Computed values

Calculations on Hg3TeCl4 (P3) with DFT-PBE yield a formation energy of -0.56 eV/atom. Calculations on LaUOF5 (P-6m2) with DFT-r2SCAN yield a formation energy of -4.14 eV/atom.